r2SCAN+U gives Tl2CuCo3F12 [P1, no. 1] a ΔE_f of -2.1 eV/atom.

DFT-r2SCAN gives Rh2PtGa [P4/mmm, no. 123] a ΔE_f of -0.4 eV/atom.

r2SCAN+rVV10 predicts that C15H11NO3 [P-1, no. 2] has a ΔE_f of -0.2 eV/atom.

DFT-r2SCAN gives ScZr2B6 [P6/mmm, no. 191] a ΔE_f of -1.0 eV/atom.

r2SCAN+U gives KUSi2O7 [P4/mbm, no. 127] a ΔE_f of -3.2 eV/atom.

DFT-r2SCAN predicts that K2Cr4O13 (potassium tetrachromate) [Pc, no. 7] has a ΔE_f of -1.9 eV/atom.

r2SCAN+rVV10 gives C14H8Cl4N2OS [P-1, no. 2] a ΔE_f of -0.1 eV/atom.

DFT-r2SCAN gives ZrNi2Zn3 [P6/mmm, no. 191] a ΔE_f of -0.4 eV/atom.

r2SCAN+rVV10 predicts that C20H12Cl2N2Pd [P-1] has a ΔE_f of 0.1 eV/atom.

DFT-r2SCAN predicts that Ta4GeC2 [Cmcm] has a ΔE_f of -0.6 eV/atom.

DFT-r2SCAN gives Sc4ZnAl3 [R-3m, no. 166] a ΔE_f of -0.5 eV/atom.

DFT-r2SCAN predicts that Na3Ag(CO3)2 [C2/m] has a ΔE_f of -1.6 eV/atom.

r2SCAN+U predicts that CuPdO3 [P-1, no. 2] has a ΔE_f of -0.6 eV/atom.

r2SCAN+rVV10 predicts that Th2GeSe [R-3m] has a ΔE_f of -1.4 eV/atom.

DFT-r2SCAN gives CePuAl4 [F-43m, no. 216] a ΔE_f of -0.5 eV/atom.

DFT-r2SCAN predicts that PdGaAl4 [I41/amd] has a ΔE_f of -0.4 eV/atom.